Computed values

Formula & Space group & Method & Largest spin moment on one atom [μB] \\
\hline
Gd$_2$Ni$_3$Si$_5$ & Ibam & PBE+U & 6.900 \\